- monoclinic HfO2, pair made of Sn incorporated on the Hf sublattice and N incorporated on the O sublattice, most stable configuration of each charge state: HSE (remark: not checked against measurements) relaxation volume (charge +2, Fermi level at the valence band top) 2.8 Å³, relaxation volume (charge +2, Fermi level at the conduction band bottom) 2.9 Å³